Relaxed structures from a DFT study of CH3O adsorbed on Ru(10-15) precovered with 1.8 PhEt per nm²

They can include metastable forms and reference structures, such as a clean host or a free molecule. Learned potentials proposed many of the starting structures, and made any amorphous part.

A slab (C25H33ORu100), relaxed in rev-vdW-DF2 with the first 50 atoms held:
159
Lattice="14.2115 0 0 -6.4626 11.9131 0 0 0 25" pbc="T T F"
Ru 7.378 0.919 6
Ru 6.086 3.301 6
Ru 4.793 5.684 6
Ru 3.501 8.067 6
Ru 2.208 10.449 6
Ru 0.273 0.148 6.134
Ru -1.02 2.53 6.134
Ru -2.312 4.913 6.134
Ru -3.605 7.296 6.134
Ru -4.897 9.678 6.134
Ru 4.793 1.058 6.803
Ru 3.501 3.441 6.803
Ru 2.208 5.824 6.803
Ru 0.916 8.206 6.803
Ru -0.377 10.589 6.803
Ru 11.899 0.287 6.937
Ru 10.607 2.67 6.937
Ru 9.314 5.053 6.937
Ru 8.022 7.435 6.937
Ru 6.729 9.818 6.937
Ru 2.208 1.198 7.607
Ru 0.916 3.581 7.607
Ru -0.377 5.963 7.607
Ru -1.669 8.346 7.607
Ru -2.962 10.729 7.607
Ru 9.314 0.427 7.741
Ru 8.022 2.81 7.741
Ru 6.729 5.192 7.741
Ru 5.437 7.575 7.741
Ru 4.144 9.957 7.741
Ru -0.377 1.338 8.411
Ru -1.669 3.72 8.411
Ru -2.962 6.103 8.411
Ru -4.254 8.485 8.411
Ru -5.547 10.868 8.411
Ru 6.729 0.567 8.544
Ru 5.437 2.949 8.544
Ru 4.144 5.332 8.544
Ru 2.852 7.714 8.544
Ru 1.559 10.097 8.544
Ru 11.25 1.477 9.214
Ru 9.957 3.86 9.214
Ru 8.665 6.242 9.214
Ru 7.372 8.625 9.214
Ru 6.08 11.008 9.214
Ru 4.144 0.706 9.348
Ru 2.852 3.089 9.348
Ru 1.559 5.471 9.348
Ru 0.267 7.854 9.348
Ru -1.026 10.237 9.348
Ru 8.673 1.616 10.007
Ru 7.375 4.003 10.015
Ru 6.081 6.381 10.026
Ru 4.793 8.769 10.006
Ru 3.502 11.156 10.008
Ru 1.566 0.848 10.115
Ru 0.281 3.239 10.131
Ru -1.014 5.615 10.118
Ru -2.306 7.998 10.131
Ru -3.602 10.379 10.131
Ru 6.072 1.765 10.784
Ru 4.789 4.137 10.774
Ru 3.502 6.527 10.776
Ru 2.212 8.911 10.78
Ru 0.913 11.281 10.789
Ru 13.187 0.974 10.922
Ru 10.607 5.751 10.948
Ru 8.011 10.51 10.917
Ru 11.879 3.376 10.953
Ru 9.306 8.112 10.957
Ru 3.478 1.883 11.641
Ru 2.175 4.274 11.611
Ru -0.393 9.045 11.647
Ru -1.689 11.425 11.607
Ru 10.58 1.11 11.731
Ru 9.282 3.486 11.721
Ru 8.002 5.896 11.702
Ru 0.896 6.643 11.65
Ru 6.709 8.263 11.712
Ru 5.407 10.64 11.737
Ru 0.86 2.056 12.33
Ru -0.4 4.387 12.326
Ru -1.655 6.81 12.313
Ru -2.983 9.151 12.329
Ru 8.009 1.259 12.447
Ru -4.294 11.572 12.375
Ru 6.695 3.579 12.462
Ru 4.095 8.415 12.45
Ru 2.787 10.783 12.471
Ru 5.412 6.024 12.567
Ru 12.578 2.203 13.066
Ru 8.718 9.365 13.124
Ru 7.365 11.752 13.124
Ru 11.33 4.567 13.168
Ru 10.038 6.946 13.165
Ru 1.581 8.61 13.211
Ru 5.469 1.425 13.267
Ru 4.154 3.708 13.271
Ru 2.809 6.258 13.31
Ru 0.314 10.924 13.274
H 8.618 4.139 14.638
C -4.306 11.694 14.601
C 5.354 6.654 14.725
H 3.135 0.239 14.791
O 6.003 0.158 14.837
C 0.983 0.62 14.821
H 6.972 5.219 14.812
C 5.892 5.336 14.758
H 6.048 7.498 14.791
H 1.149 1.703 14.916
C 9.499 4.748 14.854
H -0.44 6.923 14.931
C -4.443 10.274 14.921
H 11.089 0.029 15.142
C 9.352 6.168 15.062
C 10.702 4.066 15.172
C 5.074 4.203 15.16
C 3.969 6.9 15.16
H 4.182 9.036 15.207
H -1.602 9.084 15.23
H -3.53 9.746 15.188
C 8.496 9.715 15.249
C 7.334 10.579 15.214
C 13.937 0.091 15.266
H 12.818 1.932 15.271
H 8.369 6.576 15.303
H 10.685 2.993 15.361
C 3.672 4.42 15.356
C -2.326 4.854 15.358
C 3.14 5.765 15.419
C -3.674 6.922 15.372
H 1.68 8.699 15.399
C -2.411 6.275 15.453
H 6.369 10.139 15.466
H 5.572 3.336 15.6
H -1.389 4.373 15.646
H 7.71 1.057 15.66
H 3.068 3.619 15.792
C -1.147 7.03 15.784
H -3.767 7.926 15.778
H 8.417 8.757 15.77
C 12.898 0.995 15.892
H 2.182 5.906 15.929
C 3.775 8.236 15.855
C 6.776 0.552 15.968
C 11.515 0.382 16.095
C -1.305 8.508 16.121
C 2.366 8.605 16.276
H 10.823 1.124 16.522
H -0.349 8.926 16.462
H 6.179 1.238 16.595
H -0.66 6.497 16.622
H 0.567 11.572 16.564
H 4.419 8.216 16.759
H 2.353 9.585 16.777
H 5.094 11.45 16.799
H 13.291 1.361 16.861
H -2.042 8.674 16.922
H 1.919 7.861 16.953

A slab (C25H33ORu100), relaxed in rev-vdW-DF2 with the first 50 atoms held:
159
Lattice="14.2115 0 0 -6.4626 11.9131 0 0 0 25" pbc="T T F"
Ru 7.378 0.919 6
Ru 6.086 3.301 6
Ru 4.793 5.684 6
Ru 3.501 8.067 6
Ru 2.208 10.449 6
Ru 0.273 0.148 6.134
Ru -1.02 2.53 6.134
Ru -2.312 4.913 6.134
Ru -3.605 7.296 6.134
Ru -4.897 9.678 6.134
Ru 4.793 1.058 6.803
Ru 3.501 3.441 6.803
Ru 2.208 5.824 6.803
Ru 0.916 8.206 6.803
Ru -0.377 10.589 6.803
Ru 11.899 0.287 6.937
Ru 10.607 2.67 6.937
Ru 9.314 5.053 6.937
Ru 8.022 7.435 6.937
Ru 6.729 9.818 6.937
Ru 2.208 1.198 7.607
Ru 0.916 3.581 7.607
Ru -0.377 5.963 7.607
Ru -1.669 8.346 7.607
Ru -2.962 10.729 7.607
Ru 9.314 0.427 7.741
Ru 8.022 2.81 7.741
Ru 6.729 5.192 7.741
Ru 5.437 7.575 7.741
Ru 4.144 9.957 7.741
Ru -0.377 1.338 8.411
Ru -1.669 3.72 8.411
Ru -2.962 6.103 8.411
Ru -4.254 8.485 8.411
Ru -5.547 10.868 8.411
Ru 6.729 0.567 8.544
Ru 5.437 2.949 8.544
Ru 4.144 5.332 8.544
Ru 2.852 7.714 8.544
Ru 1.559 10.097 8.544
Ru 11.25 1.477 9.214
Ru 9.957 3.86 9.214
Ru 8.665 6.242 9.214
Ru 7.372 8.625 9.214
Ru 6.08 11.008 9.214
Ru 4.144 0.706 9.348
Ru 2.852 3.089 9.348
Ru 1.559 5.471 9.348
Ru 0.267 7.854 9.348
Ru -1.026 10.237 9.348
Ru 8.673 1.616 10.007
Ru 7.375 4.004 10.015
Ru 6.081 6.381 10.026
Ru 4.793 8.769 10.006
Ru 3.502 11.156 10.008
Ru 1.566 0.848 10.115
Ru 0.281 3.239 10.131
Ru -1.013 5.615 10.118
Ru -2.306 7.998 10.131
Ru -3.602 10.379 10.131
Ru 6.073 1.765 10.785
Ru 4.789 4.137 10.774
Ru 3.502 6.527 10.776
Ru 2.212 8.911 10.78
Ru 0.913 11.281 10.789
Ru 13.187 0.974 10.922
Ru 10.607 5.751 10.948
Ru 8.011 10.51 10.917
Ru 11.879 3.376 10.953
Ru 9.306 8.112 10.957
Ru 3.478 1.884 11.641
Ru 2.175 4.275 11.611
Ru -0.393 9.046 11.647
Ru -1.689 11.425 11.608
Ru 10.58 1.11 11.731
Ru 9.282 3.487 11.721
Ru 8.003 5.896 11.702
Ru 0.897 6.643 11.65
Ru 6.709 8.263 11.712
Ru 5.408 10.64 11.737
Ru 0.861 2.056 12.33
Ru -0.4 4.387 12.326
Ru -1.654 6.81 12.313
Ru -2.983 9.151 12.328
Ru 8.009 1.259 12.447
Ru -4.294 11.571 12.373
Ru 6.696 3.579 12.463
Ru 4.094 8.415 12.45
Ru 2.787 10.784 12.47
Ru 5.413 6.023 12.566
Ru 12.578 2.204 13.066
Ru 8.719 9.365 13.124
Ru 7.366 11.752 13.124
Ru 11.331 4.568 13.168
Ru 10.04 6.946 13.165
Ru 1.581 8.611 13.211
Ru 5.469 1.426 13.267
Ru 4.153 3.709 13.27
Ru 2.811 6.258 13.311
Ru 0.315 10.925 13.274
H 8.629 4.136 14.643
C -4.297 11.695 14.598
C 5.371 6.645 14.722
H 3.144 0.239 14.787
O 6.002 0.158 14.836
C 0.992 0.622 14.817
H 6.97 5.189 14.816
C 5.892 5.32 14.76
H 6.076 7.481 14.788
H 1.16 1.706 14.91
C 9.509 4.748 14.858
H -0.431 6.926 14.926
C -4.437 10.275 14.919
C 9.361 6.168 15.065
H 11.096 0.034 15.152
C 10.714 4.068 15.176
C 5.059 4.199 15.163
C 3.99 6.91 15.157
H 4.222 9.045 15.184
H -1.591 9.088 15.222
H -3.524 9.746 15.184
C 8.502 9.718 15.25
C 7.342 10.583 15.217
C 13.946 0.096 15.265
H 12.828 1.937 15.267
H 8.376 6.574 15.308
H 10.699 2.995 15.366
C 3.659 4.436 15.353
C -2.315 4.858 15.357
C 3.146 5.788 15.423
C -3.666 6.924 15.373
H 1.719 8.737 15.396
C -2.402 6.279 15.451
H 6.377 10.145 15.473
H 5.544 3.328 15.609
H -1.376 4.38 15.641
H 7.709 1.052 15.663
H 3.041 3.642 15.785
C -1.137 7.035 15.779
H -3.76 7.928 15.778
C 3.812 8.253 15.842
H 8.424 8.76 15.771
C 12.91 1.002 15.892
H 2.193 5.944 15.938
C 6.773 0.551 15.969
C 11.527 0.39 16.103
C -1.292 8.513 16.114
C 2.409 8.639 16.27
H -0.333 8.93 16.449
H 10.838 1.133 16.531
H 6.177 1.239 16.594
H -0.649 6.503 16.618
H 0.559 11.57 16.567
H 4.462 8.234 16.741
H 2.409 9.622 16.765
H 5.11 11.46 16.809
H 13.306 1.371 16.858
H -2.025 8.684 16.918
H 1.958 7.903 16.954

A slab (C25H33ORu100), relaxed in rev-vdW-DF2 with the first 50 atoms held:
159
Lattice="14.2115 0 0 -6.4626 11.9131 0 0 0 25" pbc="T T F"
Ru 7.378 0.919 6
Ru 6.086 3.301 6
Ru 4.793 5.684 6
Ru 3.501 8.067 6
Ru 2.208 10.449 6
Ru 0.273 0.148 6.134
Ru -1.02 2.53 6.134
Ru -2.312 4.913 6.134
Ru -3.605 7.296 6.134
Ru -4.897 9.678 6.134
Ru 4.793 1.058 6.803
Ru 3.501 3.441 6.803
Ru 2.208 5.824 6.803
Ru 0.916 8.206 6.803
Ru -0.377 10.589 6.803
Ru 11.899 0.287 6.937
Ru 10.607 2.67 6.937
Ru 9.314 5.053 6.937
Ru 8.022 7.435 6.937
Ru 6.729 9.818 6.937
Ru 2.208 1.198 7.607
Ru 0.916 3.581 7.607
Ru -0.377 5.963 7.607
Ru -1.669 8.346 7.607
Ru -2.962 10.729 7.607
Ru 9.314 0.427 7.741
Ru 8.022 2.81 7.741
Ru 6.729 5.192 7.741
Ru 5.437 7.575 7.741
Ru 4.144 9.957 7.741
Ru -0.377 1.338 8.411
Ru -1.669 3.72 8.411
Ru -2.962 6.103 8.411
Ru -4.254 8.485 8.411
Ru -5.547 10.868 8.411
Ru 6.729 0.567 8.544
Ru 5.437 2.949 8.544
Ru 4.144 5.332 8.544
Ru 2.852 7.714 8.544
Ru 1.559 10.097 8.544
Ru 11.25 1.477 9.214
Ru 9.957 3.86 9.214
Ru 8.665 6.242 9.214
Ru 7.372 8.625 9.214
Ru 6.08 11.008 9.214
Ru 4.144 0.706 9.348
Ru 2.852 3.089 9.348
Ru 1.559 5.471 9.348
Ru 0.267 7.854 9.348
Ru -1.026 10.237 9.348
Ru 8.674 1.617 10.01
Ru 7.375 4.004 10.015
Ru 6.079 6.382 10.032
Ru 4.792 8.767 10.011
Ru 3.504 11.157 10.012
Ru 1.569 0.846 10.113
Ru 0.281 3.233 10.122
Ru -1.014 5.618 10.114
Ru -2.314 8 10.132
Ru -3.6 10.375 10.135
Ru 6.074 1.764 10.783
Ru 4.794 4.141 10.771
Ru 3.503 6.524 10.78
Ru 2.208 8.909 10.782
Ru 0.918 11.283 10.787
Ru 10.605 5.751 10.943
Ru 8.017 10.52 10.947
Ru 13.182 0.968 10.953
Ru 11.874 3.374 10.952
Ru 9.296 8.126 10.978
Ru 3.478 1.887 11.633
Ru 2.173 4.271 11.603
Ru 0.894 6.647 11.644
Ru -0.395 9.045 11.646
Ru -1.691 11.422 11.61
Ru 10.582 1.114 11.734
Ru 9.281 3.491 11.723
Ru 7.998 5.891 11.708
Ru 6.708 8.255 11.705
Ru 5.405 10.652 11.714
Ru 0.87 2.049 12.319
Ru -0.39 4.384 12.319
Ru -1.66 6.807 12.312
Ru -2.993 9.173 12.341
Ru -4.244 11.577 12.315
Ru 8.003 1.257 12.448
Ru 6.696 3.582 12.464
Ru 4.086 8.413 12.454
Ru 2.788 10.78 12.474
Ru 5.396 6.013 12.581
Ru 12.609 2.222 13.069
Ru 11.329 4.573 13.165
Ru 10.021 6.939 13.162
Ru 1.584 8.612 13.212
Ru 8.718 9.398 13.161
Ru 7.415 11.781 13.185
Ru 5.467 1.412 13.266
Ru 4.14 3.691 13.269
Ru 2.798 6.25 13.305
Ru 0.313 10.926 13.272
H 5.783 9.412 14.626
H 8.764 3.935 14.686
C 5.803 5.25 14.807
C 5.244 6.56 14.786
H -0.586 7.211 14.82
H 3.25 0.125 14.882
O 6.051 0.173 14.85
C 9.597 4.621 14.863
H 6.886 5.139 14.853
H 5.931 7.401 14.894
C 6.667 10.004 14.859
C 9.323 6.033 15.019
H 2.226 1.551 15.053
H -2.091 9.221 15.071
C 7.908 9.331 15.146
C 6.473 11.391 15.119
C 5.004 4.103 15.196
C 10.862 4.074 15.21
H 8.3 6.349 15.225
C 3.847 6.78 15.205
C -5.14 10.165 15.228
C -5.296 11.608 15.213
H 5.462 11.789 15.22
C -2.248 4.988 15.303
H 3.958 8.922 15.35
C -0.119 0.287 15.352
C 2.395 0.536 15.45
C 3.595 4.288 15.358
C 3.031 5.619 15.397
C -2.478 6.401 15.393
C 10.409 6.906 15.367
H 10.969 3.014 15.454
H 7.892 8.315 15.546
H 1.488 8.435 15.467
H 7.782 1.095 15.595
H 5.512 3.235 15.62
H -1.253 4.614 15.555
H -4.194 9.787 15.618
H -0.207 1.33 15.665
C -1.294 7.289 15.676
H 2.996 3.475 15.777
H -4.003 7.889 15.786
C 6.864 0.588 15.945
H 2.047 5.733 15.862
C -1.596 8.757 15.943
C 3.59 8.075 15.956
H -0.666 9.318 16.109
C 2.155 8.367 16.358
H -0.745 6.849 16.53
H 0.685 11.618 16.543
H 6.288 1.278 16.587
H -2.235 8.891 16.831
C 2.764 0.596 16.94
H 4.22 8.05 16.869
H 2.088 9.334 16.877
H 1.731 7.592 17.015
H 3.662 1.217 17.085
H -3.48 11.507 17.338
H 1.946 1.028 17.537

A slab (C25H33ORu100), relaxed in rev-vdW-DF2 with the first 50 atoms held:
159
Lattice="14.2115 0 0 -6.4626 11.9131 0 0 0 25" pbc="T T F"
Ru 7.378 0.919 6
Ru 6.086 3.301 6
Ru 4.793 5.684 6
Ru 3.501 8.067 6
Ru 2.208 10.449 6
Ru 0.273 0.148 6.134
Ru -1.02 2.53 6.134
Ru -2.312 4.913 6.134
Ru -3.605 7.296 6.134
Ru -4.897 9.678 6.134
Ru 4.793 1.058 6.803
Ru 3.501 3.441 6.803
Ru 2.208 5.824 6.803
Ru 0.916 8.206 6.803
Ru -0.377 10.589 6.803
Ru 11.899 0.287 6.937
Ru 10.607 2.67 6.937
Ru 9.314 5.053 6.937
Ru 8.022 7.435 6.937
Ru 6.729 9.818 6.937
Ru 2.208 1.198 7.607
Ru 0.916 3.581 7.607
Ru -0.377 5.963 7.607
Ru -1.669 8.346 7.607
Ru -2.962 10.729 7.607
Ru 9.314 0.427 7.741
Ru 8.022 2.81 7.741
Ru 6.729 5.192 7.741
Ru 5.437 7.575 7.741
Ru 4.144 9.957 7.741
Ru -0.377 1.338 8.411
Ru -1.669 3.72 8.411
Ru -2.962 6.103 8.411
Ru -4.254 8.485 8.411
Ru -5.547 10.868 8.411
Ru 6.729 0.567 8.544
Ru 5.437 2.949 8.544
Ru 4.144 5.332 8.544
Ru 2.852 7.714 8.544
Ru 1.559 10.097 8.544
Ru 11.25 1.477 9.214
Ru 9.957 3.86 9.214
Ru 8.665 6.242 9.214
Ru 7.372 8.625 9.214
Ru 6.08 11.008 9.214
Ru 4.144 0.706 9.348
Ru 2.852 3.089 9.348
Ru 1.559 5.471 9.348
Ru 0.267 7.854 9.348
Ru -1.026 10.237 9.348
Ru 8.672 1.622 10.015
Ru 7.383 4.003 10.007
Ru 6.082 6.381 10
Ru 4.787 8.763 10.011
Ru 3.498 11.151 10.016
Ru 1.566 0.845 10.134
Ru 0.279 3.235 10.119
Ru -1.013 5.624 10.13
Ru -2.307 7.997 10.115
Ru -3.601 10.385 10.134
Ru 6.084 1.764 10.783
Ru 4.789 4.127 10.792
Ru 3.486 6.529 10.787
Ru 2.21 8.912 10.766
Ru 0.909 11.287 10.777
Ru 13.18 0.991 10.921
Ru 11.89 3.358 10.929
Ru 9.313 8.125 10.947
Ru 10.587 5.758 10.95
Ru 8.013 10.497 10.957
Ru 2.197 4.28 11.608
Ru 0.899 6.653 11.641
Ru -0.405 9.017 11.629
Ru -1.697 11.41 11.648
Ru 10.599 1.117 11.719
Ru 3.477 1.894 11.663
Ru 9.298 3.501 11.728
Ru 7.992 5.867 11.708
Ru 6.691 8.272 11.707
Ru 5.417 10.636 11.701
Ru -0.425 4.443 12.315
Ru -1.709 6.777 12.334
Ru -2.951 9.189 12.318
Ru -4.29 11.516 12.343
Ru 0.879 2.055 12.384
Ru 5.414 6.024 12.438
Ru 7.968 1.269 12.453
Ru 6.665 3.624 12.475
Ru 4.108 8.343 12.464
Ru 2.847 10.812 12.55
Ru 12.54 2.238 13.148
Ru 11.304 4.593 13.067
Ru 7.414 11.75 13.115
Ru 5.459 1.457 13.214
Ru 10.012 6.934 13.17
Ru 8.711 9.301 13.162
Ru 4.23 3.764 13.29
Ru 2.883 6.176 13.269
Ru 1.602 8.493 13.288
Ru 0.229 10.986 13.277
H 7.159 6.452 14.519
C 0.869 2.095 14.638
H 9.675 0.67 14.719
C 3.472 10.418 14.673
H 4.563 10.483 14.702
C 2.701 11.618 14.69
H 1.87 2.51 14.815
H 0.811 4.854 14.798
O 3.433 4.903 14.838
C 8.043 7.042 14.777
C 0.704 0.661 14.911
C -0.246 2.97 14.979
C 7.887 8.455 14.991
C 9.237 6.353 15.113
H 6.88 8.85 15.146
H -1.922 9.179 15.093
C 2.859 9.15 15.062
C 1.302 11.583 15.099
H 1.607 0.112 15.168
C 13.635 0.118 15.238
C 12.496 1.007 15.205
C 12.695 2.418 15.307
H 9.221 5.271 15.264
H -2.989 11.367 15.345
H -0.843 4.994 15.418
C -3.805 7.137 15.389
H 3.523 8.352 15.405
C 1.476 9.089 15.41
C 9.05 9.205 15.389
C 0.698 10.313 15.357
H 7.332 0.578 15.525
H 11.524 0.602 15.481
C 0.066 4.369 15.452
C -3.905 8.554 15.512
H 11.922 3.057 15.747
H 5.082 5.881 15.689
H -2.886 6.651 15.723
H 7.068 11.068 15.744
H -5.271 10.198 15.815
H -0.085 7.696 15.904
C -2.657 9.295 15.917
H -0.264 10.299 15.868
C 4.185 5.308 15.981
H 1.548 7.042 16.023
C 0.942 7.938 16.231
C -2.805 10.774 16.255
H 4.499 4.416 16.547
H 3.549 5.937 16.629
H -1.881 11.165 16.707
H -2.222 8.752 16.777
H 1.55 3.723 16.922
C 0.612 4.297 16.89
H -3.613 10.957 16.979
H 0.815 5.302 17.282
H -0.112 3.807 17.559
C 0.956 8.252 17.735
H 0.341 9.136 17.962
H 1.979 8.459 18.082
H 0.56 7.407 18.32
